Calculated properties

* Hg3TeS2 (space group Imm2, orthorhombic), temperature: 300, doping: 20: a relaxation time of 10 fs in r²SCAN with spin-orbit coupling doping-optimized n-type power factor at 300 K for a 10 fs scattering time 1.6 μW/(cm K²), maximum p-type power factor at 300 K (τ = 10 fs) 7.8 μW/(cm K²)
* K2RhInH6 (space group Fm-3m, cubic), temperature: 300, doping: 20: a relaxation time of 10 fs in r²SCAN with spin-orbit coupling doping-optimized n-type power factor at 300 K for a 10 fs scattering time 70.7 μW/(cm K²), maximum p-type power factor at 300 K (τ = 10 fs) 7.1 μW/(cm K²)
* TiCoBeAl (space group F-43m), temperature: 300, doping: 20: a relaxation time of 10 fs in r²SCAN doping-optimized n-type power factor at 300 K for a 10 fs scattering time 20.7 μW/(cm K²), maximum p-type power factor at 300 K (τ = 10 fs) 47.4 μW/(cm K²)
* Na2PtH6 (space group Fm-3m), temperature: 300, doping: 20: a relaxation time of 10 fs in r²SCAN with spin-orbit coupling doping-optimized n-type power factor at 300 K for a 10 fs scattering time 8.3 μW/(cm K²), maximum p-type power factor at 300 K (τ = 10 fs) 31.8 μW/(cm K²)